C9H11NO3 (space group P1) | r²SCAN+D3(BJ) (remark: doubtful) | conduction-band effective mass: 2.61 m₀
K2CaCl4 (space group I4/mmm) | MS-B86bl | conduction-band effective mass: 0.50 m₀